Simulation summary

According to DFT-LDA, Pb2Si3Ge5 (R3m) has an atomic volume of 23.8 Å3/atom.